First-principles data

B2 Ga3 P3 Sb2 [R3m, no. 160] ((0001) in-plane biaxial strain of +1%, no out-of-plane cell relaxation) was studied in DFT (r2SCAN) (remark: without LO-TO splitting), where its ω<sub>max</sub>(Γ) equals 671 cm⁻¹.
Mo1 Nb1 P3 Ta1 [R3, no. 146] was studied in PET-OMAD-S (machine-learned potential) (remark: without LO-TO splitting), where its ω<sub>max</sub>(Γ) equals 388 cm⁻¹.
B2 RuSi (uniaxial [111] strain of -3.6%, laterally clamped) was studied in DFT (r2SCAN) (remark: without LO-TO splitting), where its ω<sub>max</sub>(Γ) equals 330 cm⁻¹.
Within r2SCAN+rVV10, Br4 Nb1 O1 Tl1 [C2, no. 5] (at 3 GPa) (remark: without LO-TO splitting) is found to have an ω<sub>max</sub>(Γ) of 655 cm⁻¹.
Ga1 Ni1 Ta1 [F-43m, no. 216] ((001) biaxial strain, ε = +1%) was studied in optB88-vdW (remark: without LO-TO splitting), where its ω<sub>max</sub>(Γ) equals 259 cm⁻¹.
Within DFT (r2SCAN), Ag5 Sr1 [F-43m, no. 216] (at 0.5 GPa) (remark: without LO-TO splitting) is found to have an ω<sub>max</sub>(Γ) of 217 cm⁻¹.
Zr6Si2Al [P-62m] was studied in DFT-PBEsol (remark: without LO-TO splitting), where its ω<sub>max</sub>(Γ) equals 389 cm⁻¹.
B19 TiPd [Pmma] (+2.4% biaxial strain in the (100) plane, other dimensions held) was studied in DFT (r2SCAN) (remark: without LO-TO splitting), where its ω<sub>max</sub>(Γ) equals 220 cm⁻¹.